crystal  system  theory  remark  total electron-impact ionization cross section at 70 eV [Å²]  total electron-impact ionization cross section at 100 eV [Å²]  total electron-impact ionization cross section at 200 eV [Å²]  total electron-impact ionization cross section at 500 eV [Å²]  total electron-impact ionization cross section at 1000 eV [Å²]
gaseous RuF(CO)  name: carbonylfluororuthenium  binary-encounter-Bethe (BEB) theory on G0W0 levels//ωB97X-D3(BJ)  not checked against measurements  9.86  10.0  8.59  5.39  3.36